DFT results

a-In-Zn-O (cation ratio In:Zn = 1:3), O atom (bonded to 4 Zn; 2.55 Å from the defect) at an O vacancy (charge 0; the missing O was bonded to 1 In and 3 Zn; nearest metals Zn at 1.6 Å, Zn at 1.8 Å, In at 1.9 Å, Zn at 3.1 Å and Zn at 3.2 Å)
functional: r2SCAN
remark: such values missed their lab check; a learned potential made the glass; it may ionize in a larger cell
¹⁷O QCC (C_Q): 3.34 MHz
electric field gradient asymmetry parameter: 0.59

alpha-gallium sesquioxide [#167], chromium interstitial
functional: r2SCAN with HSE06 band edges
remark: a lower state may be missing; an unsure finite-size correction; such peaks were too low in GaN
emission peak energy for radiative hole capture in charge state +2: 2.59 eV

t-BaTiO3(001) (space group P4mm) between Ru-terminated RuAl(001) electrodes in short circuit, 17 cation planes thick, ending in BaO, CsCl-type RuAl strained to fit the film, abrupt single-domain model
functional: RPBE on r2SCAN+rVV10 geometries
remark: the same calculation in HSE06 missed its lab check; the electrode is strained by up to 5.9%; carriers spilled into the film in r2SCAN+rVV10, so barriers and fields reflect a pinned band edge, not the interface
conduction-band offset from the electrode Fermi level (P away from the interface): 0.01 eV
n-type Schottky barrier with polarisation pointing towards the interface: -0.19 eV
hole Schottky barrier height with polarization pointing away from the interface: 1.90 eV
p-type Schottky barrier with polarisation pointing towards the interface: 2.09 eV

Sn(NMe2)4 adsorbed on Si(111), with one CH3 on each top Si atom, coverage 0.87 per nm², intact
functional: RPBE-D3//r2SCAN+rVV10
remark: not checked against measurements
adsorption energy (negative if bound): -0.51 eV

metal-to-metal interface of fcc Al(111) with an interfacial O dose of 14.5 × 10¹⁴ at/cm², listed from the bottom up, close-packed rows parallel, the two leads twinned
functional: RPBE
remark: the same calculation in r2SCAN missed its lab check; an idealized interface; the parted faces rebuild
smallest work of separation among the possible fracture planes: 0.32 J m-2

Al,Sc-codoped m-HfO2 (P21/c), 6.25% Al and 6.25% Sc per cation site, compensating V_O on 3.12% of O sites, stress-free, one quasi-random Hf28Al2Sc2O62 cell
functional: r2SCAN
remark: not checked against measurements
average high-frequency dielectric constant ε_∞: 4.42

clean amorphous InGaZnO4 with adsorbed Cl2, coverage 0.86 per nm², intact
functional: r2SCAN+rVV10
remark: partly dissociated, with a bond stretched by over 18%; one small patch, and a learned potential made the glass; at best metastable, as a reacted form is lower in r2SCAN+rVV10
net Bader charge of the adsorbate: -0.36 e
adsorption-induced vacuum level shift: -0.01 eV

the reaction MoOF3* → MoOF2* + F* on Mo(321)
functional: harmonic transition-state theory on r2SCAN+rVV10//rev-vdW-DF2
remark: the same calculation in rev-vdW-DF2 missed its lab check on barriers
200 °C forward rate constant, log10(k/s⁻¹): 12.5
300 °C forward rate constant, log10(k/s⁻¹): 12.6
400 °C forward rate constant, log10(k/s⁻¹): 12.6
log10 k_b (s⁻¹ per site, unit coverages) at 300 °C: 5.6

rearranged form of amorphous Si3N4 with NH2 and NH, after replacing 3.4 NH2 per nm² by Br, reaction NH2(surface) + HBr(g) → Br(surface) + NH3(g), 1.16 nm² cell
functional: rev-vdW-DF2//r2SCAN+rVV10
remark: not checked against measurements; a rebuilt layer, which a real surface needn't reach; its edge-sharing tetrahedra may be unusually reactive; one patch of a glass that a learned potential made
average reaction energy from zero to this coverage: -0.32 eV
interval-averaged reaction energy (coverage from 2.6/nm² to the current coverage): -0.24 eV

Ru [Fm-3m], Zn on Ru's site at the coherent twin boundary on (111)
functional: r2SCAN
remark: this method missed its lab check; the reference site may not be converged
Δγ per 1% of sites (dilute random solution estimate): 6.3 mJ/m²

wz-ZnO, (0001) film at +2% biaxial strain, single domain
functional: r2SCAN+rVV10
remark: not checked against measurements
piezoelectric coefficient e33: 1.63 C/m2
piezoelectric coefficient e31: -0.51 C/m2
piezoelectric coefficient e15: -0.45 C/m2
clamped-film piezoelectric coefficient e31,f: -1.50 C/m2

(110) facet of RhAl, Al/Rh-terminated, with adsorbed NO, 1.01 nm² cell
functional: rev-vdW-DF2
WF at 1.0 per nm²: 5.28 eV
average net Bader charge on each adsorbate at 1.0 nm^-2: -0.83 e
WF at 4.0 per nm²: 5.20 eV
average net Bader charge on each adsorbate at 4.0 nm^-2: -0.90 e
WF at 5.9 per nm²: 4.95 eV
average net Bader charge on each adsorbate at 5.9 nm^-2: -0.70 e

otherwise H-terminated Ge(001)-(2×1), reaction BH3(g) → BH2* + H* (dissociative adsorption; BH2 goes to the Sn atom and H to the Ge atom) at the two atoms of one dimer (bare Ge and bare Sn), 2.56 nm² cell
functional: r2SCAN+rVV10
remark: this method missed its lab check on barriers
activation barrier from the adsorbed state: 0.21 eV
saddle-point energy relative to the separated reactants: -1.10 eV
reverse barrier: 0.36 eV

Pca2_1 Hf0.5Zr0.5O2(001) ferroelectric capacitor with VN(110) top and bottom electrodes in short circuit, 8 cation planes thick, ordered alloy, rock-salt VN strained to fit the film, single domain, polarization counted from cubic fluorite, planes counted from the interface that the polarization points away from
functional: r2SCAN+rVV10
remark: not checked against measurements; the electrode is strained by up to 6.4%; an electrode reconstructed; an interface reacted
local density of states at the Fermi energy in cation plane 7: 0.0045 per eV per cation
local density of states at the Fermi energy in cation plane 8: 0.059 per eV per cation

bare, unpassivated (0001) surface of the α polymorph of Al2O3, surface Al atom (bonded to 3 O, and to N of the adsorbate; 0.6 Å above the adsorbate-free surface's top heavy atom; one of 2 alike) beside reacted SiMe2(NMe2)2 (split into C4H12NSi (on Al and O) and C2H6N (on Al)), coverage 0.73 per nm²
functional: r2SCAN ΔSCF on r2SCAN+rVV10 geometries
remark: its lab check passed, but had no case like this; other products may be lower
Al 2p3/2 CLS relative to the substrate component: -0.80 eV
initial-state contribution to the Al 2p3/2 core-level shift relative to the substrate peak: -1.04 eV
final-state contribution to the Al 2p3/2 core-level shift relative to the substrate peak: 0.24 eV

diamond-cubic Ge [Fd-3m], Se on Ge's site next to a vacancy of Ge, in the lowest form on its migration path
functional: PBEsol
remark: the same calculation in r2SCAN missed its lab check
algebraically smallest eigenvalue of P_ij, the elastic dipole tensor, in the -2 charge state with E_F at the valence-band edge (positive if the crystal expands): -7.5 eV
intermediate principal double-force moment of the defect (elastic dipole, positive = expansive), charge -2, Fermi level at the top of the valence band: -7.5 eV
most positive principal value of the elastic dipole tensor for charge state -2, Fermi level pinned at the VBM (positive for an expansive defect): -4.2 eV

aqueous SiF-O at a corner of the cage Si4O6, whose other corners bear H, before any attack on the bond shown by the dash
functional: ωB97M-V/SMD//B3LYP-D4
Si-O Wiberg bond order (bond to the leaving group): 0.71
charge of the central Si in Knizia's intrinsic atomic orbital scheme: 2.02 e
charge of the departing O atom in the intrinsic atomic orbital basis: -1.01 e
E_HOMO: -12.175 eV
LUMO energy (may be a diffuse state): 0.788 eV

amorphous InGaZnO_x (In/Ga/Zn molar ratio 1/1/2), O atom (bonded to 1 In, 1 Ga and 1 Zn; 2.94 Å from the defect) at interstitial H (charge -1; as H on metal; nearest metals Zn at 1.7 Å, In at 1.9 Å, Zn at 2.7 Å, Ga at 2.9 Å and Zn at 3.4 Å)
functional: LAK on r2SCAN geometries
remark: such values missed their lab check; a learned potential made the glass; usually not the lowest form at this charge; includes a lasting rearrangement of the glass; the sign means little, as η is near 1
¹⁷O QCC (C_Q): -3.29 MHz

the gas-phase dissociative ionization e⁻ + AsFBr → AsBr⁺ + F + 2 e⁻
functional: PBE0-D3(BJ)//ωB97X-D3(BJ)
remark: not checked against measurements
E_th (thermochemical, 0 K): 13.01 eV

reaction Sb(OH)2(OSb(OH)2) + H2O = 2 Sb(OH)3 in aqueous medium, undissociated molecules at 1 mol/L in pure water, no explicit solvent
functional: LC-ωPBE-D3(BJ)/SMD//B3LYP-D4
remark: checked against only a few measurements
ΔG_rxn at 25 °C: -0.3 kJ mol⁻¹

gaseous GaMe2(C2H4), name: (ethylene)dimethylgallium
functional: ωB97M-V//ωB97X-D3(BJ)
remark: not checked against measurements
electron affinity (adiabatic): 1.06 eV

SiO2 (amorphous, 4.1 surface OH per nm²), C atom (bonded to 3 H and Al) of intact adsorbed AlMeCl2, coverage 0.69 per nm²
functional: r2SCAN+rVV10
remark: one small patch, and a learned potential made the glass; the surface is metastable, as it has a lower form
C-H bond distance: 1.09 Å
C-Al bond distance: 1.93 Å
height above the topmost non-hydrogen atom of the adsorbate-free surface: 2.2 Å

SiBr3 on Si-terminated TaSi2(10-12)
functional: rev-vdW-DF2
remark: this method missed its lab check
formation energy E_f with respect to gaseous HBr, SiH4 and H2: -3.45 eV

gas-phase electron-impact dissociative ionization e + IrO2F2 → IrOF2⁺ + O + 2e
functional: PBE0-D3(BJ)//ωB97X-D3(BJ)
remark: not checked against measurements
E_th (thermochemical, 0 K): 13.63 eV

Y,Ce-codoped polar orthorhombic (Pca2_1) ZrO2 with Y on 6.25% and Ce on 3.12% of the cation sites and compensating vacancies on 1.56% of the O sites, stress-free, one quasi-random Zr29Y2CeO63 cell, single domain, axis 1 the long one and 3 along the polarization as counted from fluorite
functional: r2SCAN
remark: not checked against measurements
elastic modulus C44: 77 GPa
elastic modulus C55: 71 GPa
elastic modulus C66: 102 GPa

Ir(111), with a quarter layer of O in fcc hollows (2×2), surface O atom (bonded to Ir, and to Si of the adsorbate; 0.8 Å above the adsorbate-free surface's top heavy atom) beside reacted trisilylamine (split into H4NSi3 (on Ir and O) and 5 × H (on Ir)), coverage 0.98 per nm²
functional: r2SCAN ΔSCF on r2SCAN+rVV10 geometries
remark: its lab check passed, but had no case like this; other products may be lower
oxygen 1s electron binding energy below the Fermi level after calibration against a single experimental peak: 529.26 eV

gaseous GeH2I2, name: diiodogermane
functional: ωB97M-V//ωB97X-D3(BJ)
remark: not checked against measurements; probably a little low, as the bonds to iodine come out too short
vertical electron affinity: 0.32 eV
vertical detachment energy (VDE) of the anion: 2.84 eV

gas-phase dissociative electron attachment e⁻ + SnMe3(SiH3) → SnMe2(SiH3) + CH3⁻
functional: PBE0-D3(BJ)//ωB97X-D3(BJ)
remark: not checked against measurements
E_th (thermochemical, 0 K): 2.88 eV

elementary step NO(ads) → N(ads) + O(ads) on the Si-terminated (011) surface of MnP-type RhSi (axes b < a < c)
functional: RPBE//rev-vdW-DF2
remark: not checked against measurements
ΔE_rxn (species adsorbed separately): -1.08 eV

dissociative ionization of gaseous AlCl2(NC4H8) into AlCl(NC4H8) + Cl⁺ + 2 e⁻ by electron impact, ligand: pyrrolidino
functional: ωB97M-V//ωB97X-D3(BJ)
remark: not checked against measurements
E_th (thermochemical, 0 K): 18.19 eV

gaseous GeF4(NMe3)⁻, doublet, anion of: tetrafluoro(trimethylamine)germanium
functional: ωB97X-D3(BJ)
Ge Hirshfeld charge: 0.34 e
least positive Hirshfeld partial charge among the fluorine atoms: -0.34 e
most positive Hirshfeld charge on a single F atom: -0.30 e
Hirshfeld charge on the trimethylamine ligand: -0.02 e
Hirshfeld spin on Ge: 0.56
lowest Hirshfeld spin population (N_α − N_β) on one F atom: 0.02

H interstitial in amorphous In-Ga-O (In:Ga = 1:1), 180-atom sample no. 1
functional: HSE06 (relaxed in HSE06) + transition-state theory with r2SCAN prefactors
remark: a learned potential made the glass; the activation energy is too high, to judge by measurements; the highest saddle's energy is only estimated
log₁₀(D / cm² s⁻¹) in charge state +1 at 100 °C: -20.6
log₁₀(D / cm² s⁻¹) in charge state +1 at 200 °C: -16.5
log₁₀(D / cm² s⁻¹) in charge state +1 at 300 °C: -13.8
log₁₀(D / cm² s⁻¹) in charge state +1 at 400 °C: -12.0